Simulation summary

At the HSE06-D3(BJ)//r2SCAN+rVV10 level, the reaction O-H* + MoO2Cl2 → O-MoO2Cl* + HCl at a full inhibitor layer of bis(dimethylamino)dimethylsilane (bound by SiMe2(NMe2)2 + H* → SiC4H12N* + C2H7N; 1.7 per nm²), less one molecule per cell, on a-HfO2 with an OH site density of 6.7 sites/nm² (1.19 nm² cell) (remark: not checked against measurements; a lower path may exist; from a constrained structure, not a true saddle; includes a rearrangement of the surface; one patch of a glass that a learned potential made; the top may be a constrained point on the way into the layer) shows a transition-state energy (relative to the separated reactants) of -0.88 eV and a shift of the transition-state energy by the inhibitor (inhibited less uninhibited surface, each at its best site) of 0.27 eV.

According to r2SCAN+rVV10, the reaction HfCl4 → HfCl3* + Cl* at a full inhibitor layer of CF3C2H4SH (bound by CF3C2H4SH → C3H4SF3* + ½ H2; 5.7 per nm²), less one molecule per cell, on bare Ru(0001) (1.57 nm² cell) (remark: the inhibitors move aside, over an unknown barrier; the reference layer relaxed to a lower form) has a Bader charge of the reacting Hf atom at the transition state of 2.18 e and a Bader charge of the reacting Cl atom at the transition state of -0.56 e.